Simulation summary

Si on the Ti sublattice at the (101) twin in C54 TiSi$_2$, 1.24 solutes/nm², a < b < c setting by r²SCAN -> d$_{min}$(Si-Si) 2.43 Å, shortest Si–Ti interatomic distance 2.68 Å, Si solute Bader net charge -0.12 e, change in grain boundary normal expansion with respect to the clean boundary -0.02 Å